Within HSE06, Ti on Mg's site next to interstitial H in MgO [Fm-3m] (charge -1, spin 1, about C3v symmetry, nucleus: O with 5 Mg at 1.95 to 2.25 Å, 1 H at 2.10 Å and 1 Ti at 2.24 Å, 2.24 Å from the atom with the most spin, mean of 3 alike) is found to have a ¹⁷O isotropic hyperfine coupling constant of 1.10 MHz, a ¹⁷O dipolar hyperfine coupling T (A∥ = a_iso + 2T) of 1.69 MHz, an e²qQ/h for ¹⁷O of 1.30 MHz, an EFG asymmetry (Vxx − Vyy)/Vzz of 0.29, a site spin magnetisation (Voronoi-cell integration) of 0.041 electrons and a p-projected spin magnetization within the atom's PAW sphere of 0.012 electrons. Within HSE06, an aluminum monovacancy complexed with substitutional hafnium on the aluminum site in α-Al2O3 [R-3c, #167] (charge 0, spin 1, about C1 symmetry, nucleus: O with 3 Al at 1.88 to 1.95 Å, with the most spin) is found to have a ¹⁷O isotropic hyperfine coupling constant of -25.0 MHz, a ¹⁷O dipolar hyperfine coupling T (A∥ = a_iso + 2T) of -61.6 MHz, an e²qQ/h for ¹⁷O of -13.2 MHz, an EFG asymmetry (Vxx − Vyy)/Vzz of 0.23, a site spin magnetisation (Voronoi-cell integration) of 0.794 electrons and a net s-electron spin within the atom's projector augmented-wave sphere of 0.012 electrons. Within r²SCAN on HSE06 geometries, lithium at an interstitial site complexed with substitutional carbon on the silicon site in low quartz (SiO2) (charge 0, spin 1/2, about C1 symmetry, nucleus: O with 1 C at 1.35 Å and 1 Si at 1.64 Å, 1.35 Å from the atom with the most spin) (remark: in a test radical the isotropic part was over 25% off the all-electron value) is found to have a ¹⁷O isotropic hyperfine coupling constant of -15.1 MHz and a ¹⁷O dipolar hyperfine coupling T (A∥ = a_iso + 2T) of -18.5 MHz. Within DD-PBE0 on HSE06 geometries, substitutional tungsten on the hafnium site complexed with substitutional nitrogen on the oxygen site in HfZrO4 [Pc, #7] (polar orthorhombic phase, Hf and Zr in alternate (001) planes, charge 0, spin 1/2, on the O site with 2 Hf and 1 Zr at a mean 2.11 Å, about C1 symmetry, nucleus: O with 1 Hf at 2.02 Å and 2 Zr at 2.03 to 2.14 Å, 2.77 Å from the atom with the most spin) is found to have a ¹⁷O isotropic hyperfine coupling constant of -21.2 MHz, a ¹⁷O dipolar hyperfine coupling T (A∥ = a_iso + 2T) of -2.44 MHz and a site spin magnetisation (Voronoi-cell integration) of 0.025 electrons. Within DD-PBE0 on HSE06 geometries, Al on Hf's site next to a vacancy of O in HfO2 [Pca21] (charge 0, spin 1/2, on the O site with 4 Hf at a mean 2.18 Å, about C1 symmetry, nucleus: O with 4 Hf at 2.12 to 2.22 Å, 2.21 Å from the atom with the most spin) (remark: the electron may be partly the host's own) is found to have a ¹⁷O isotropic hyperfine coupling constant of -13.9 MHz, a ¹⁷O dipolar hyperfine coupling T (A∥ = a_iso + 2T) of -3.87 MHz, an e²qQ/h for ¹⁷O of -1.43 MHz and a site spin magnetisation (Voronoi-cell integration) of 0.059 electrons. A gallium monovacancy complexed with substitutional indium on the gallium site in β-Ga2O3 (charge -1, spin 1, on the Ga site with 4 O at a mean 1.84 Å and the Ga site with 6 O at a mean 2.00 Å, about Cs symmetry, nucleus: O with 2 Ga at 1.97 to 1.98 Å, 7.45 Å from the atom with the most spin) was studied in HSE06, where its ¹⁷O isotropic hyperfine coupling constant equals -24.0 MHz, its ¹⁷O dipolar hyperfine coupling T (A∥ = a_iso + 2T) equals -67.6 MHz, its e²qQ/h for ¹⁷O equals -14.6 MHz, its EFG asymmetry (Vxx − Vyy)/Vzz equals 0.31, its site spin magnetisation (Voronoi-cell integration) equals 0.928 electrons and its net s-electron spin within the atom's projector augmented-wave sphere equals 0.013 electrons. Within HSE06, hydrogen at an interstitial site complexed with substitutional aluminum on the yttrium site in cubic Y2O3 [Ia-3, #206] (charge 0, spin 1/2, on the Y site with 6 O at a mean 2.28 Å, about C1 symmetry, nucleus: O with 4 Y at 2.25 to 2.29 Å, 2.59 Å from the atom with the most spin) (remark: this charge is never the stable one) is found to have a ¹⁷O isotropic hyperfine coupling constant of -11.8 MHz, a ¹⁷O dipolar hyperfine coupling T (A∥ = a_iso + 2T) of -6.41 MHz, an e²qQ/h for ¹⁷O of -0.81 MHz, an EFG asymmetry (Vxx − Vyy)/Vzz of 0.25, a site spin magnetisation (Voronoi-cell integration) of 0.036 electrons and a net s-electron spin within the atom's projector augmented-wave sphere of 0.002 electrons. Substitutional yttrium on the zirconium site complexed with substitutional yttrium on the zirconium site in monoclinic ZrO2 (charge -1, spin 1/2, about C1 symmetry, nucleus: O with 2 Zr at 2.00 to 2.10 Å and 1 Y at 2.18 Å, 2.86 Å from the atom with the most spin) was studied in r²SCAN on HSE06 geometries (remark: this charge is never the stable one; in a test radical the isotropic part was over 25% off the all-electron value), where its ¹⁷O isotropic hyperfine coupling constant equals -5.71 MHz and its ¹⁷O dipolar hyperfine coupling T (A∥ = a_iso + 2T) equals -5.48 MHz.